Simulation summary

r2SCAN+rVV10 gives Y2TaTe5 (P-1) an energy of formation of -1.11 eV per atom.
DFT-r2SCAN predicts that FeIr2Cu (R-3m) has an energy of formation of -0.03 eV per atom.